DFT results

| Formula | Case | Functional | Result |
|---|---|---|---|
| transition state for acid hydrolysis of the Mo-O bond of MoO₂(OH)-OMoO₂OH (a MoO₃ cluster model) by H₃O⁺ in water | 2 further explicit waters, etchant at 1 mol/L, hydrolysis; at this point: Mo-O breaks and H transfer | ωB97M-V/SMD//B3LYP-D4 | Mo-O Wiberg bond order (bond to the leaving group) 0.25; intrinsic atomic orbital charge on the central Mo 1.94 e; intrinsic atomic orbital charge on the leaving O -0.67 e |
| third transition state in the aqueous cleavage of the Mo-O bond of MoO2(OH)-OMoO2OH (a cluster model of MoO3) by HO2⁻ (keeping its O-O bond) | 3 further explicit waters, etchant at 1 mol/L, a path on which the metal first binds the new group; at this point: Mo-O breaks | ωB97M-V/SMD//B3LYP-D4 | Mo-O Wiberg bond order (bond to the leaving group) 0.06 |